Computed values

A Zn atom (bonded to 3 O; to 4 O without the defect; 2.74 Å from the defect) at interstitial H (charge -1; as a hydroxyl; nearest metals Zn at 2.2 Å, In at 2.5 Å, Zn at 2.5 Å, Zn at 2.6 Å and Zn at 2.7 Å) in a-In-Zn-O (cation ratio In:Zn = 1:2) was studied in HSE06 on r²SCAN geometries (remark: such values missed their lab check; a learned potential made the glass; it may ionize in a larger cell; metals trap two of the electrons, and in HSE06 such forms are almost never as stable as charge +1; includes a lasting rearrangement of the glass), where its QCC C_Q for Zn-67 equals 8.6 MHz.
A Zn atom (bonded to 4 O; to 5 O without the defect; 3.90 Å from the defect) at interstitial H (charge -1; as H on metal; nearest metals Zn at 1.7 Å, Zn at 1.7 Å, Zn at 2.6 Å, In at 2.6 Å and In at 3.3 Å) in a-In-Zn-O (cation ratio In:Zn = 1:5) was studied in r2SCAN (remark: such values missed their lab check; a learned potential made the glass; usually not the lowest form at this charge), where its QCC C_Q for Zn-67 equals -14.4 MHz and its EFG tensor asymmetry equals 0.78.
Within LAK on r²SCAN geometries, a Zn atom (bonded to 4 O; 3.46 Å from the defect) at an O vacancy (charge +2; the missing O was bonded to 1 Ga and 3 Zn; nearest metals Zn at 2.3 Å, Zn at 2.4 Å, Zn at 2.5 Å, Ga at 3.1 Å and Zn at 3.4 Å) in a-Ga-Zn-O (cation ratio Ga:Zn = 1:5) (remark: such values missed their lab check; a learned potential made the glass; includes a lasting rearrangement of the glass) is found to have a QCC C_Q for Zn-67 of 33.6 MHz.
A Zn atom (bonded to 3 O; to 4 O without the defect; 2.67 Å from the defect) at interstitial H (charge -1; as H on metal; nearest metals Zn at 1.7 Å, Ga at 1.7 Å, Zn at 2.7 Å, Zn at 3.0 Å and Zn at 3.1 Å) in amorphous Ga-Zn oxide (Ga:Zn = 1:2) was studied in r2SCAN (remark: such values missed their lab check; a learned potential made the glass; usually not the lowest form at this charge), where its QCC C_Q for Zn-67 equals 50.7 MHz and its EFG tensor asymmetry equals 0.49.
Within LAK on r²SCAN geometries, a Zn atom (bonded to 4 O; 3.48 Å from the defect) at interstitial H (charge -1; as H on metal; nearest metals Zn at 1.7 Å, In at 1.9 Å, Zn at 2.2 Å, Zn at 3.3 Å and Zn at 3.3 Å) in a-In–Ga–Zn–O with cation ratio In:Ga:Zn = 5:1:6 (remark: such values missed their lab check; a learned potential made the glass; usually not the lowest form at this charge) is found to have a QCC C_Q for Zn-67 of 22.0 MHz.
A Zn atom (bonded to 4 O; 3.03 Å from the defect) at interstitial H (charge -1; as H on metal; nearest metals Zn at 1.7 Å, In at 1.8 Å, Zn at 2.7 Å, Zn at 2.8 Å and Zn at 3.0 Å) in amorphous In-Ga-Zn oxide (In:Ga:Zn = 2:1:3) was studied in HSE06 on r²SCAN geometries (remark: such values missed their lab check; a learned potential made the glass; usually not the lowest form at this charge; includes a lasting rearrangement of the glass; the sign means little, as η is near 1), where its QCC C_Q for Zn-67 equals 17.4 MHz.
Within LAK on r²SCAN geometries, a Zn atom (bonded to 4 O; 2.49 Å from the defect) at interstitial H (charge -1; as a hydroxyl; nearest metals Ga at 2.4 Å, Zn at 2.5 Å, Ga at 2.7 Å, Zn at 2.8 Å and Ga at 2.9 Å) in a-Ga-Zn-O (cation ratio Ga:Zn = 2:1) (remark: such values missed their lab check; a learned potential made the glass; metals trap two of the electrons; includes a lasting rearrangement of the glass; the sign means little, as η is near 1) is found to have a QCC C_Q for Zn-67 of -31.8 MHz.
Within LAK on r²SCAN geometries, a Zn atom (bonded to 4 O at 1.93 to 2.03 Å) (the lower in coupling of 2 such) in amorphous Ga-Zn oxide (Ga:Zn = 1:1) (defect-free, quenched sample 4) (remark: such values missed their lab check; a learned potential made the glass; the sign means little, as η is near 1) is found to have a QCC C_Q for Zn-67 of 15.7 MHz.
A Zn atom (bonded to 4 O; 2.57 Å from the defect) at an O vacancy holding two H (charge +2; as one H on metal and a hydroxyl; the missing O was bonded to 2 In, 1 Ga and 1 Zn; nearest metals In at 2.2 Å, Zn at 2.2 Å, In at 2.3 Å, Ga at 2.3 Å and In at 3.4 Å) in a-In–Ga–Zn–O with cation ratio In:Ga:Zn = 5:1:3 was studied in LAK on r²SCAN geometries (remark: such values missed their lab check; a learned potential made the glass), where its QCC C_Q for Zn-67 equals -14.3 MHz.
Within HSE06 on r²SCAN geometries, a Zn atom (bonded to 4 O; 2.84 Å from the defect) at an O vacancy (charge +2; the missing O was bonded to 1 Ga and 3 Zn; nearest metals Zn at 2.0 Å, Zn at 2.5 Å, Zn at 2.8 Å, Zn at 2.8 Å and Ga at 3.0 Å) in amorphous In-Ga-Zn oxide (In:Ga:Zn = 1:3:6) (remark: such values missed their lab check; a learned potential made the glass; includes a lasting rearrangement of the glass) is found to have a QCC C_Q for Zn-67 of -13.8 MHz.
Within LAK on r²SCAN geometries, a Zn atom (bonded to 4 O; to 5 O without the defect; 3.07 Å from the defect) at interstitial H (charge -1; as H on metal; nearest metals In at 1.8 Å, In at 1.9 Å, In at 2.1 Å, Zn at 3.1 Å and In at 3.4 Å) in a-In-Zn-O (cation ratio In:Zn = 5:1) (remark: such values missed their lab check; a learned potential made the glass; the structure isn't a minimum in HSE06; usually not the lowest form at this charge) is found to have a QCC C_Q for Zn-67 of 44.0 MHz.
Within HSE06 on r²SCAN geometries, a Zn atom (bonded to 3 O; 1.15 Å from the defect) at an O vacancy (charge 0; the missing O was bonded to 4 Zn; nearest metals Zn at 1.2 Å, Zn at 1.5 Å, Zn at 2.6 Å, Zn at 3.0 Å and Zn at 3.0 Å) in amorphous In-Zn oxide (In:Zn = 1:3) (remark: such values missed their lab check; a learned potential made the glass; it may ionize in a larger cell; includes a lasting rearrangement of the glass) is found to have a QCC C_Q for Zn-67 of -15.3 MHz.
A Zn atom (bonded to 4 O; 3.23 Å from the defect) at interstitial H (charge -1; as a hydroxyl; nearest metals Ga at 2.4 Å, Ga at 2.6 Å, Ga at 2.6 Å, Zn at 2.7 Å and Zn at 2.8 Å) in a-In–Ga–Zn–O with cation ratio In:Ga:Zn = 1:1:4 was studied in HSE06 on r²SCAN geometries (remark: such values missed their lab check; a learned potential made the glass; it may ionize in a larger cell; metals trap two of the electrons, and in HSE06 such forms are almost never as stable as charge +1; includes a lasting rearrangement of the glass), where its QCC C_Q for Zn-67 equals -8.8 MHz.
Within HSE06 on r²SCAN geometries, a Zn atom (bonded to 4 O; 3.75 Å from the defect) at interstitial H (charge -1; as H on metal; nearest metals Zn at 1.6 Å, In at 1.9 Å, Zn at 2.2 Å, In at 3.2 Å and In at 3.2 Å) in a-In-Zn-O (cation ratio In:Zn = 1:1) (remark: such values missed their lab check; a learned potential made the glass; usually not the lowest form at this charge) is found to have a QCC C_Q for Zn-67 of 36.0 MHz.
A Zn atom (bonded to 4 O; 2.60 Å from the defect) at interstitial H (charge +1; as a hydroxyl; nearest metals Zn at 2.4 Å, Zn at 2.6 Å, In at 2.7 Å, In at 2.9 Å and In at 2.9 Å) in a-In-Zn-O (cation ratio In:Zn = 2:1) was studied in HSE06 on r²SCAN geometries (remark: such values missed their lab check; a learned potential made the glass; the sign means little, as η is near 1), where its QCC C_Q for Zn-67 equals 27.8 MHz.
Within r2SCAN, a Zn atom (bonded to 5 O; to 4 O without the defect; 3.53 Å from the defect) at an O vacancy (charge +2; the missing O was bonded to 1 In, 1 Ga and 1 Zn; nearest metals Ga at 1.9 Å, Zn at 2.0 Å, In at 2.6 Å, Ga at 3.3 Å and Ga at 3.3 Å) in a-In–Ga–Zn–O with cation ratio In:Ga:Zn = 2:1:2 (remark: such values missed their lab check; a learned potential made the glass; includes a lasting rearrangement of the glass) is found to have a QCC C_Q for Zn-67 of -10.1 MHz and an EFG tensor asymmetry of 0.52.